Simulation summary

Calculations on orthorhombic Ir3PtB8 (Fmm2) with RPA@r2SCAN yield an energy relative to the composition-weighted average of IrB2 and PtB2 in their Pmmn forms of 4.998 meV atom⁻¹.